Simulation summary

At the HSE06 level, PbSiGe2 (C2/m) (+2% uniaxial strain parallel to [010]) shows an average volume per atom of 26 Å³ per atom. At the PBEsol level, ordered Sc0.25In0.5Al0.25N (Cmmm) (-3% uniaxial strain parallel to [001]) shows an average volume per atom of 11 Å³ per atom. According to HSE12s, Ta3Nb5AlGaGe2 (P1) has an average volume per atom of 17 Å³ per atom. At the PBEsol level, YTiP2 (R-3m) shows a lowest optical phonon frequency at Γ (imaginary shown as negative) of 168.7 cm-1, an e-ph resistivity at room temperature (I ∥ ab) of 30.81 μΩ cm, an e-ph resistivity at room temperature (I ∥ c) of 22.91 μΩ cm, an electron-phonon coupling constant λ of 0.381 and an electronic mean free path at room temperature of 5.205 nm. At the PET-OMat-S (machine-learned potential) level, ordered Mg0.25Hg0.25Zn0.5Se (P-4m2) (ε_biax = -4.5% in the (001) plane, all other strains zero) shows an E_strained − E_unstrained of 38.73 meV/atom and an average in-plane stress (tensile positive) of -5.825 GPa. According to PET-OMat-S (machine-learned potential), LaAu2ZnSi (I-4m2) has a Hill shear modulus of 21.94 GPa, an E_Hill of 61.17 GPa, a C11 of 135.5 GPa, a C12 of 65.99 GPa, a C13 of 87.18 GPa and a C33 of 115.1 GPa. According to r2SCAN, Ca3AlO (Pm-3m) (-1% uniaxial strain parallel to [110]) (remark: doubtful: the k-mesh, or the interpolation on it, may be too coarse) has an average volume per atom of 22 Å³ per atom. At the LAK level, TiCoNiGa (I-4m2) (at 4 GPa) shows a computed energy band gap of 0.0 eV.